formula	method	interfacial energy σ [J m-2]
Gd$_{3}$Si$_{5}$/silicon(100) Schottky contact, with interfacial F	r2SCAN	-0.09
IrGa/4H-SiC(000$\bar{1}$) Schottky contact	r2SCAN	1.00
pentaniobium trisilicide/InGaP$_{2}$(001) Schottky contact	r2SCAN	0.62
Ti3Au on O-terminated diamond(001)	r2SCAN	-5.79
VIr3 on InP(110)	r2SCAN	1.02
palladium silicide/zinc sulfide (001) Schottky contact	r2SCAN	1.36
thallium/zinc telluride (001) Schottky contact	r2SCAN	0.18
Zr$_{3}$Si$_{2}$/c-BN(001) Schottky contact	r2SCAN	3.66
gadolinium monosilicide/zinc telluride (001) Schottky contact	r2SCAN	-0.40
ZrW2 on GaN(000-1)	r2SCAN	-0.21
Pd$_{5}$B$_{2}$/cadmium telluride (001) Schottky contact	r2SCAN	0.65
Au$_{5}$Sn/cadmium selenide (0001) Schottky contact	r2SCAN	0.26